{"formula": "Rh2VGe", "sg": "I4/mmm", "xc": "DFT (r2SCAN)", "11 component of the elastic stiffness tensor in Voigt notation [GPa]": 297, "12 component of the elastic stiffness tensor in Voigt notation [GPa]": 188, "13 component of the elastic stiffness tensor in Voigt notation [GPa]": 180, "33 component of the elastic stiffness tensor in Voigt notation [GPa]": 344, "44 component of the elastic stiffness tensor in Voigt notation [GPa]": 98.3, "66 component of the elastic stiffness tensor in Voigt notation [GPa]": 146}
{"formula": "RbLiCrO4", "sg": "P63", "xc": "DFT (r2SCAN)", "shear modulus G [GPa]": 16.3, "modulus of elasticity [GPa]": 42.0, "Poisson ratio (ν)": 0.29, "theoretical density [g/cm³]": 3.02, "bulk modulus (K) [GPa]": 32.1, "universal anisotropy index A^U": 0.44}
{"formula": "Ti5WZn4", "sg": "P4/mmm", "xc": "DFT (r2SCAN)", "nearest-neighbour Ti–W distance [angstrom]": 2.70, "nearest-neighbour Ti–Zn distance [angstrom]": 2.72}
{"formula": "MgAu2", "sg": "Cmcm", "xc": "DFT (r2SCAN)", "real dielectric function ε1(633 nm)": -18, "optical dielectric constant (imaginary part, 633 nm)": 12}